Calculated properties

When TlTaS3 [Pnma, No. 62] is calculated with r2SCAN+rVV10, the formation energy is -1.0 eV/atom. We ran r2SCAN+rVV10 on CaCu3Ga2 [P6/mmm, No. 191] and found that its formation energy is -0.3 eV/atom. When CrSi [P213] is calculated with GGA-PBEsol, the formation energy is -0.4 eV/atom. In experiments on CrSi (P213), the formation enthalpy is -53.3 kJ/mol (298 K, Knudsen effusion mass spectrometry). We ran BEEF-vdW on Pr7Ni3 [P63mc] and found that its formation energy is -0.2 eV/atom.